We ran RPBE on r2SCAN geometries on Cu-site Cd at the energy barrier top for 1/6[11$\bar{2}$] shear on (111) in Cu (copper) [Fm$\bar{3}$m, no. 225] (remark: not checked against measurements) and found that its ΔE$_{seg}$ (site adjacent to the fault plane, nearest position, negative = segregation favored) is -0.088 eV.

When Si-site Al substitution at the I3 (T2) fault lying in the (0001) plane of Si (silicon) [P6$_3$/mmc, no. 194] (charge -1) is calculated with r2SCAN (VASP) (remark: not checked against measurements), the ΔE$_{seg}$ (site adjacent to the fault plane, nearest position, negative = segregation favored) is 0.024 eV and the ΔE$_{seg}$ (most favorable site near the fault, negative = segregation favored) is 0.023 eV.

We ran PBEsol on r2SCAN geometries on substitutional Ir solute on the Ru site at the (0001) deformation fault (I2) in Ru (ruthenium) [P6$_3$/mmc, no. 194] (remark: not checked against measurements) and found that its ΔE$_{seg}$ (site adjacent to the fault plane, nearest position, negative = segregation favored) is -0.106 eV.

We ran r²SCAN on Rh on Au's site at the intrinsic stacking fault on (111) in Au [Fm-3m] (remark: not checked against measurements) and found that its ΔE$_{seg}$ (site adjacent to the fault plane, nearest position, negative = segregation favored) is 0.100 eV and its ΔE$_{seg}$ (most favorable site near the fault, negative = segregation favored) is 0.009 eV.

We ran PBEsol on r2SCAN geometries on Mn substituting for Ta at the (112) coherent twin boundary in Ta (tantalum) [Im$\bar{3}$m, no. 229] (after sliding sideways from the ideal structure) (remark: not checked against measurements; the reference site may not be converged; this method finds another magnetic state) and found that its ΔE$_{seg}$ (site adjacent to the fault plane, nearest position, negative = segregation favored) is 0.084 eV.

When Os substituting for Nb at the (112) coherent twin boundary in Nb (niobium) [Im$\bar{3}$m, no. 229] (after sliding sideways from the ideal structure) is calculated with PBEsol on r2SCAN geometries (remark: not checked against measurements), the ΔE$_{seg}$ (site adjacent to the fault plane, nearest position, negative = segregation favored) is 0.242 eV and the ΔE$_{seg}$ (most favorable site near the fault, negative = segregation favored) is 0.100 eV.

We ran r²SCAN on In on B's site at the intrinsic stacking fault on (111) in BN [F-43m] (charge 0) (remark: not checked against measurements) and found that its ΔE$_{seg}$ (site adjacent to the fault plane, nearest position, negative = segregation favored) is -0.579 eV and its change in fault energy per 1% of sites, estimated for a dilute random solid solution is -17.8 mJ/m².

We ran RPBE on r2SCAN geometries on V on Ru's site at the top of the slip by [001] on (110) in RuAl [Pm-3m] (remark: not checked against measurements; the guest's magnetic state differs between sites; the straight path's top, though a path that relaxes sideways is lower) and found that its ΔE$_{seg}$ (site adjacent to the fault plane, nearest position, negative = segregation favored) is -0.142 eV.

We ran PBEsol on r2SCAN geometries on Mg on Al's site at the inversion domain boundary of the type IDB* on (10-10) in AlN [P63mc] (charge -1) (remark: not checked against measurements) and found that its ΔE$_{seg}$ (site adjacent to the fault plane, nearest position, negative = segregation favored) is -0.081 eV.

When the N-terminated (10$\bar{1}$1) surface of epsilon-phase TaN containing one C-on-Ta point defect at a depth of 0.6 Å (C relaxes off the site) is calculated with RPBE on rescaled rev-vdW-DF2 geometries (remark: the same calculation in rev-vdW-DF2 missed its lab check on pure metals; reference state: metastable, as a structure with a displaced host atom lies over 1 eV lower), the seg. energy (ref. like site at depth 3.7 Å, negative favors this site) is -4.53 eV.

When Au substituting for Al at an intrinsic stacking fault (ISF) on (111) in Al (aluminum) [Fm$\bar{3}$m, no. 225] is calculated with PBEsol on rescaled r2SCAN geometries (VASP) (remark: not checked against measurements), the ΔE$_{seg}$ (site adjacent to the fault plane, nearest position, negative = segregation favored) is 0.016 eV and the ΔE$_{seg}$ (most favorable site near the fault, negative = segregation favored) is -0.041 eV.

When the Ti_Ni substitutional defect in the first atomic layer of the Ni-terminated δ-Ni$_2$Si(100) surface (axes b < a < c) is calculated with RPBE on rescaled rev-vdW-DF2 geometries (remark: the same calculation in rev-vdW-DF2 missed its lab check on pure metals), the seg. energy (ref. like site at depth 4.4 Å, negative favors this site) is 0.00 eV.

When Li interstitial at the (111) intrinsic stacking fault in CdTe (cadmium telluride) [F$\bar{4}$3m, no. 216] (charge +1) is calculated with r²SCAN (remark: not checked against measurements), the minimum segregation energy over sites in the planar fault, for the side of the polar fault on which the defect has the lower energy, negative if bound to the fault is 0.129 eV and the minimum segregation energy over sites near the planar fault, for the side of the polar fault on which the defect has the lower energy, negative if bound to the fault is 0.004 eV.

We ran r2SCAN (VASP) on substitutional Tl on the Si site at the (4,4) quadruple Shockley stacking fault on the (0001) plane in SiC (silicon carbide) [P6$_3$mc, no. 186] (4H polytype, Zhdanov numbers counted towards the Si face, charge -1) (remark: not checked against measurements; uncertain by about 0.01 eV from the potential step across the fault) and found that its segregation energy (on the site nearest the fault plane, negative if bound, from the bulk's hexagonal site, from the side of the polar fault on which the guest's energy is lower) is 0.118 eV.

We ran r²SCAN on Sn on Mo's site at the coherent twin boundary on (112) in Mo [Im-3m] (remark: not checked against measurements) and found that its ΔE$_{seg}$ (site adjacent to the fault plane, nearest position, negative = segregation favored) is -0.223 eV.

We ran RPBE on rescaled rev-vdW-DF2 geometries on Hf substituting for one Si atom at a depth of 3.0 Å in Co/Si-terminated CoSi(100) (remark: the same calculation in rev-vdW-DF2 missed its lab check on pure metals) and found that its seg. energy (ref. like site at depth 4.4 Å, negative favors this site) is -0.13 eV.